1. [MoO(SO₄)(OH)(H₂O)₃] in aqueous solution, distorted octahedral, doublet, ligand bound by 1 sulfuryl O; ligand, in any protonation state: sulfate: B3LYP-D4/C-PCM with no outer waters highest ν_harm 3798 cm-1